{"formula": "MoRu2Al", "sg": "Fm-3m", "xc": "MACE-MPA-0 (machine-learned potential)", "formation enthalpy [eV/atom]": -0.3}
{"formula": "chalcopyrite LiInTe2", "xc": "DFT-LDA", "formation enthalpy [eV/atom]": -0.6}
{"formula": "WC-type TaC", "xc": "DFT-LDA", "formation enthalpy [eV/atom]": -0.3, "observed": "TaC (Fm-3m): formation enthalpy -146.4 kJ/mol (single crystal, 298 K)"}
{"formula": "ZrInN2", "sg": "P4/mmm", "case": "1 + 1 superlattice", "xc": "WC", "formation enthalpy [eV/atom]": -0.7}
{"formula": "ordered K0.75Li0.25I", "sg": "Pm-3m", "xc": "DFT (PBE)", "formation enthalpy [eV/atom]": -1.5}
{"formula": "CaCd2", "sg": "P6/mmm", "xc": "MACE-MPA-0 (machine-learned potential)", "formation enthalpy [eV/atom]": -0.3}
{"formula": "ordered Ga0.5Al0.5Sb", "sg": "R-3m", "xc": "DFT (PBEsol)", "formation enthalpy [eV/atom]": 0.0}
{"formula": "Zr2VN3", "sg": "P-3m1", "xc": "DFT (r2SCAN)", "remark": "doubtful", "formation enthalpy [eV/atom]": -1.6}